Simulation summary

diamond cubic Si, Co interstitial (Co_{i}), charge +1, spin 1, about Td symmetry, nucleus: Si with 4 Si at 2.35 to 2.36 Å, 4.52 Å from the atom with the most spin, mean of 12 alike by PBEsol on HSE06 geometries (remark: the isotropic part lacks core polarization) → isotropic ²⁹Si hyperfine parameter A_iso -3.08 MHz, anisotropic ²⁹Si hyperfine constant b (A∥ = a + 2b) -0.99 MHz